First-principles data

Task: estimate the r2SCAN meta-GGA result for an O atom (neighbours Ga at 1.82 Å (which has 3 O), Ga at 1.89 Å (4 O), Zn at 2.03 Å (5 O); 2.74 Å from the defect) at an O vacancy (charge +1; the missing O was bonded to 1 In, 1 Ga and 1 Zn; nearest metals Ga at 1.7 Å, In at 2.1 Å, Zn at 2.4 Å, In at 3.5 Å and In at 3.5 Å) in amorphous In-Ga-Zn oxide (In:Ga:Zn = 1:1:4) (remark: not checked against measurements; a learned potential made the glass; it may ionize in a larger cell; this form is never the stable one in HSE06).
Answer: isotropic ¹⁷O hyperfine coupling -94.0 MHz, principal ¹⁷O hyperfine value (smallest in size) -84.0 MHz, principal ¹⁷O hyperfine value (middle in size) -84.0 MHz and principal ¹⁷O hyperfine value (largest in size) -116 MHz

Q: What does ωB97M-V/SMD//B3LYP-D4 with 12 explicit outer waters give for the aqueous half-reaction [RuF3(H2O)3] + e⁻ ⇌ [RuF3(H2O)3]⁻ (remark: the method's mean absolute error on like measurements is 0.19 V)?
A: The standard reduction potential vs SHE is -0.35 V.

Q: What does r2SCAN+rVV10 give for the reaction [C5H7O2]* + MoCl5 → Cl* + [C5H7O2]MoCl4* at a full inhibitor layer of acetylacetone (enol) (bound by Hacac + OH* → C5H7O2* + H2O; 3.1 per nm²), less one molecule per cell, on amorphous Ta2O5 with 4.7 OH/nm² (1.27 nm² periodic slab model) (remark: not checked against measurements; in the adsorbed product the ligand only bridges to the surface; one patch of a glass that a learned potential made; the slab has a lower form)?
A: The reaction energy (from the separated reactants to the adsorbed products) is -0.92 eV.

Task: estimate the scalar-relativistic CCSD(T) result for an isolated Al⁰–Ni⁰ atom pair (CM-frame energies, classical scattering off the repulsive wall of the lowest electronic state found) (remark: not checked against measurements; less sure, as one determinant describes the pair poorly).
Answer: momentum-transfer cross section (at 100 eV) 2.80 Å², momentum-transfer cross section (at 300 eV) 1.70 Å², momentum-transfer cross section (at 1000 eV) 0.825 Å² and momentum-transfer cross section (at 3000 eV) 0.379 Å²

Q: What does r2SCAN+rVV10 give for the band of the scissor of NH2 bonded to Si (4 modes per cell) at the reacting site before the step N-H* + MoO2Cl2 → N-MoO2Cl* + HCl on 2×1-reconstructed (100) face of silicon with each row consisting of identically oriented NH2–Si–Si–H dimers (slab model with a cell area of 1.2 nm²) (remark: not checked against measurements; this method's intensities are noisy on Si and Ge, and weak ones by twofold or more)?
A: The infrared intensity (per cell, field normal to the surface) is 41 km/mol.

Task: estimate the r2SCAN meta-GGA result for a Zn atom (bonded to 4 O; 3.54 Å from the defect) at an O vacancy (charge +2; the missing O was bonded to 4 Zn; nearest metals Zn at 2.1 Å, Zn at 2.3 Å, Zn at 2.3 Å, Zn at 2.4 Å and Zn at 2.9 Å) in amorphous Ga-Zn oxide (Ga:Zn = 1:5) (remark: not checked against measurements; a learned potential made the glass; without the cell's charged background, about 0.2 eV higher per unit of positive charge; with the core hole its sign may differ).
Answer: initial-state Zn 1s binding-energy shift (relative to its element's mean in the defect-free film) -0.04 eV and initial-state Zn 1s binding-energy shift (relative to the same atom without the defect) 0.22 eV

Task: estimate the LC-ωPBE-D3(BJ)/SMD//B3LYP-D4 result for the aqueous cleavage of the Si-O bond of Si(OH)3-OB(OH)3⁻ (a cluster model of borosilicate glass) by water (helped by H3PO4) (associative pathway, 3 additional explicit waters, etchant concentration 1 mol/L) (remark: this method missed its lab check).
Answer: Gibbs energy of the reactant complex relative to the separated reactants (25 °C) -17.8 kJ/mol, Gibbs energy of the first transition state relative to the separated reactants (Si-O forms and H transfer, 25 °C) 45.5 kJ/mol, Gibbs energy of the first intermediate relative to the separated reactants (adduct, 25 °C) 44.0 kJ/mol, Gibbs energy of the second transition state relative to the separated reactants (2 H transfers, 25 °C) 54.3 kJ/mol, Gibbs energy of the second intermediate relative to the separated reactants (adduct, 25 °C) 38.3 kJ/mol and Gibbs energy of the third transition state relative to the separated reactants (Si-O breaks, 25 °C) 42.3 kJ/mol

Q: What does B2GP-PLYP-D3(BJ)//ωB97X-D3(BJ) give for gaseous NbO(OMe) (name: methoxooxoniobium) (remark: not checked against measurements; a ground state's spin is unsure)?
A: The adiabatic electron affinity is 0.94 eV and the anion vertical detachment energy is 1.14 eV.

Q: What does r2SCAN + T-matrix and Boltzmann transport give for Al on Mg's site in MgO (Fm-3m) (charge +1, no free-carrier scattering, 1e20 defects/cm³) (remark: this method missed its lab check on dopants that give free carriers; the defect's scattering is probably a little low)?
A: The mean phonon-defect scattering rate (2 THz) is 0.039 ns⁻¹, the mean phonon-defect scattering rate (3 THz) is 0.21 ns⁻¹, the mean phonon-defect scattering rate (4 THz) is 0.72 ns⁻¹, the mean phonon-defect scattering rate (6 THz) is 9.7 ns⁻¹, the mean phonon-defect scattering rate (8 THz) is 55 ns⁻¹ and the mean phonon-defect scattering rate (12 THz) is 67 ns⁻¹.

Task: estimate the collision-limit rate theory on ωB97M-V//ωB97X-D3(BJ) result for the gas-phase ligand exchange MoO2I2 + Al(CH3)2Cl → MoO2ClI + Al(CH3)2I (remark: not checked against measurements; no saddle was found, and the real rate may be far lower).
Answer: log10 of an upper bound on the reaction probability per collision (100 °C, high-pressure limit) -1.5, log10 of an upper bound on the reaction probability per collision (200 °C, high-pressure limit) -1.1, log10 of an upper bound on the reaction probability per collision (300 °C, high-pressure limit) -0.9 and log10 of an upper bound on the reaction probability per collision (400 °C, high-pressure limit) -0.7

Task: estimate the B3LYP-D4/C-PCM result for the third transition state in the aqueous cleavage of the Si-O bond of Si(OSiH3)F2-OSiH3 (a cluster model of SiO2) by water (helped by ethylenediamine) (3 further explicit waters, etchant at 1 mol/L, associative path; at this point: H transfer).
Answer: Si-O distance (bond to the leaving group) 1.667 Å and magnitude of the imaginary frequency 838 cm-1

Q: What does DFT-LDA give for wurtzite AlN co-doped with Mg (16.7% of cation sites) and Si (16.7% of cation sites) ((0001)-oriented film at +3% biaxial strain, single Al32Mg8Si8N48 special quasirandom structure) (remark: the same calculation in r2SCAN+rVV10 missed its lab check)?
A: The electromechanical coupling kt² is 18.4 %.

Task: estimate the r2SCAN meta-GGA result for Sn on Hf's site next to interstitial H in monoclinic HfO2 (P21/c) (charge -1, C1 symmetry, local vibrational mode: the 3rd highest of 3).
Answer: share of the mode's kinetic energy (on the defect's H) 0.75, share of the mode's kinetic energy (on an O 2.13 Å from the defect's H) 0.10 and share of the mode's kinetic energy (on an O 2.29 Å from the defect's H) 0.08

Q: What does r2SCAN+rVV10 give for the etch step (*O)3TiF + HF(g) + H2O(g) → (*O)2TiF2···*OH + H2O(g) (HF adding across the Ti-O back bond, with H2O as the proton's relay; Ti in place of the reacting Si atom) on α-cristobalite SiO2(101) with 4.9 single silanols per nm² (1.63 nm² cell) (remark: so low a frequency is only rough)?
A: The lower bound on the transition state's imaginary frequency is 154 cm-1.

Task: estimate the DFT-LDA result for an anatase TiO2 supercell of 12 formula units with 2 Ti replaced by Sc and 1 O vacancy (lowest-energy configuration found, zero stress, space group P1, axes of the ideal anatase cell with a ≤ b) (remark: not checked against measurements; the cell is polar, so this may be a frozen ferroelectric's response; includes local shifts around the defects).
Answer: ionic polarization from formal charges 4.4 μC/cm²

Task: estimate the transition-state theory on rev-vdW-DF2//r2SCAN+rVV10 (no better than guessing on published processes) result for the initial uptake of HfI4 after the inhibitor trimethoxy(propyl)silane (100 Pa; a full layer wherever it stays) on bare W(110) vs. a-SiO2 (4.1 OH/nm²) (precursor partial pressure 10 Pa) (remark: this method missed its lab check on sticking probabilities; first steps on ideal surfaces, not a film's selectivity; one patch of a glass that a learned potential made; the limits are for a further step that takes 1 s or no time; the reference surface relaxed to a lower form; the slab has a lower form; this approach missed its lab check on selectivity).
Answer: lower limit of log10 of the uptake rate on W(110) over that on SiO2 (150 °C) -7.7 and upper limit of log10 of the uptake rate on W(110) over that on SiO2 (150 °C) -3.7

Task: estimate the DFT (PBEsol) result for YCu2Si2 (I4/mmm, #139) (remark: not checked against measurements).
Answer: Fermi surface area summed over both spins 19.8 Å⁻², mean Fermi velocity 8.15 ×10⁵ m/s and density of states at the Fermi level 0.243 states/(eV atom)

Q: What does DFT (PBEsol) give for H interstitial at the 1/2⟨110⟩ edge dislocation in Al (aluminium) (Fm-3m, #225) (Burgers vector b = 1/2⟨110⟩, ξ = ⟨112⟩, glide on (111), linear defect density of 1 per 9.8 Å)?
A: The distance from H to its nearest atom (in the bulk) is 1.87 Å and the Löwdin charge of H (in the bulk) is -0.10 e.

Q: What does r2SCAN+rVV10 give for Hf-site La at the (011) head-to-tail 90° domain boundary in ferroelectric Pca21 Hf0.5Zr0.5O2 (a twin that exchanges b and c, by the operation (a,c,b), cations ordered in planes that alternate along a, charge -1, defect at (0, 0, 0) of the non-polar parent's cell, one defect per 75 Å² of wall)?
A: The shortest bond of La (at its best place at the wall) is 2.23 Å, the Bader charge of La (at its best place at the wall) is 2.14 e, the shortest bond of La (in its preferred domain) is 2.21 Å and the Bader charge of La (in its preferred domain) is 2.14 e.

Task: estimate the HSE06 on r2SCAN+rVV10 geometries result for yttrium and fluorine co-doped monoclinic HfO2 (P21/c) with cation-site and anion-site dopant fractions of 12.5% and 6.25% respectively (fully relaxed Hf28Y4O60F4 supercell, one special quasi-random structure) (remark: not checked against measurements).
Answer: calculated band gap (counting any defect levels) 5.8 eV

Q: What does CCSD(T)//PBE0-D3(BJ) give for the gas-phase reaction SeH(NEtMe) → Se + HNEtMe (remark: not checked against measurements)?
A: The reaction enthalpy at 298 K is 123.3 kJ/mol.

Task: estimate the r2SCAN-D4//ωB97X-D3(BJ) result for the gas-phase dissociative electron attachment e⁻ + WCp(NO) → W(NO)⁻ + Cp (remark: not checked against measurements; a ground state's spin is unsure).
Answer: thermochemical threshold energy at 0 K 2.62 eV

Q: What does DD-r2SCAN give for Cl at the C position next to a F interstitial in 4H-carborundum (P63mc, #186) (lowest-energy structure taken separately for each charge) (remark: not checked against measurements)?
A: The lowest principal value of the elastic dipole (positive if it expands the crystal) (charge +1, Fermi level at the valence band top) is 23.2 eV, the middle principal value of the elastic dipole (positive if it expands the crystal) (charge +1, Fermi level at the valence band top) is 27.7 eV and the highest principal value of the elastic dipole (positive if it expands the crystal) (charge +1, Fermi level at the valence band top) is 32.9 eV.

Task: estimate the LAK on r2SCAN geometries result for an O atom (bonded to 1 In, 2 Ga and 1 Zn at 1.83 to 2.65 Å) in low-density amorphous InGaZnO4 (5.24 g/cm³) (non-defective cell, melt-quench realization 8) (remark: such values missed their lab check; a learned potential made the glass).
Answer: quadrupole coupling C_Q of ¹⁷O -3.01 MHz

Q: What does DFT (PBEsol) give for Ti:HfO2 in the non-polar Pbcn phase, 12.5% Ti on cation sites (fully relaxed Hf28Ti4O64 supercell, one special quasi-random structure) (remark: not checked against measurements)?
A: The shortest edge of the pseudocubic cell is 4.865 Å, the middle edge of the pseudocubic cell is 5.156 Å and the longest edge of the pseudocubic cell is 5.680 Å.

Q: What does rev-vdW-DF2 give for Cl_S in freestanding 1L WS2 (2H phase, biaxial strain ε = +2%) (remark: depends on the cell's size; a carrier spreads over the cell; not checked against measurements)?
A: The formation energy when neutral (from Cl2 gas and α-S) is 1.45 eV.

Q: What does rev-vdW-DF2 give for the reaction Rh(C2H4)2(acac)* → Rh(CH3C(O)CHC(CH2)O)(C2H4)2* + H* on Rh(111) precovered with 23.5 B per nm² (1.57 nm² cell, acac: acetylacetonate) (remark: this method missed its lab check on clean surfaces' barriers; an adsorbed state may be short-lived; the layer has a lower arrangement that the search missed; the search may have missed a lower arrangement of the layer)?
A: The activation barrier from the adsorbed reactant is 1.24 eV.

Q: What does r2SCAN+rVV10 on rev-vdW-DF2 geometries give for an ordered monolayer of the phosphonic acid C10H6F17O3P (R-PO(OH)2 → RPO3* + H2, R = 1H,1H,2H,2H-perfluorodecyl) on pristine Mo(110) (remark: this kind of calculation missed its lab check)?
A: The packing density with the lowest energy per molecule (out of 2.38, 2.86 and 3.58) is 3.58 molecules/nm².

Q: What does r2SCAN meta-GGA give for an O atom (neighbours Ga at 1.85 Å (which has 3 O), Ga at 1.97 Å (6 O), Zn at 2.02 Å (4 O), Zn at 2.12 Å (4 O); 3.33 Å from the defect) at an O vacancy holding one H (charge 0; as H on metal; the missing O was bonded to 2 Ga and 1 Zn; nearest metals Zn at 1.9 Å, Ga at 2.0 Å, Ga at 2.0 Å, Zn at 2.5 Å and Ga at 3.3 Å) in Ga-Zn-O in the amorphous phase (Ga:Zn at. ratio 1:2) (remark: a learned potential made the glass; it may ionize in a larger cell; this form is never the stable one in HSE06)?
A: The net s spin on the atom (in its PAW sphere) is 0.005 electrons and the net p spin on the atom (in its PAW sphere) is 0.044 electrons.

Q: What does PBEsol on rescaled r2SCAN geometries (VASP) give for In solute atom at an B lattice site, coherent TB on (111), in BP (boron monophosphide) (F-43m, #216) (rotation twin, q = 0, ΔE = E(defect at twin) − E(defect in bulk)) (remark: not checked against measurements)?
A: The site energy (1.0 Å from the fault's middle towards the anion face, in hexagonal stacking) is -0.181 eV and the site energy (1.6 Å from the fault's middle towards the cation face, in cubic stacking) is -0.142 eV.

Q: What does transition-state theory on HSE06-D3(BJ)//r2SCAN+rVV10 give for the reaction N-[C2H6ClSi]* + MoCl5 → N-MoCl4* + [C2H6ClSi]Cl at a full inhibitor layer of dichlorodimethylsilane (bound by SiMe2Cl2 + H* → SiC2H6Cl* + HCl; 2.6 per nm²), less one molecule per cell, on amorphous Si3N4 with 4.3 NH2 and 4.3 NH per nm² (1.16 nm² cell, gas at 10 Pa) (remark: not checked against measurements; a structure isn't fully relaxed; from a constrained structure, not a true saddle; its edge-sharing tetrahedra may be unusually reactive; one patch of a glass that a learned potential made; the final products' energy is unknown; the slab has a lower form; with estimated vibrations)?
A: The log10 of the net rate per site in s⁻¹, ignoring competing reactions (250 °C) is -32.8, the log10 of the net rate per site in s⁻¹, ignoring competing reactions (400 °C) is -25.9 and the log10 of the net rate per site in s⁻¹, ignoring competing reactions (550 °C) is -21.6.

Q: What does PBEsol (partly with r2SCAN force constants) + T-matrix and Boltzmann transport give for As at the In position in zinc-blende indium monophosphide (net charge +2 per defect, number density 1 x 10^20/cm^3, scattering by free charge carriers excluded) (remark: the same calculation in r2SCAN missed its lab check on dopants that give free carriers; the defect's scattering is probably a little low)?
A: The lattice thermal conductivity at 300 K (with only the defect's force-constant change) is 29.5 W/(m K).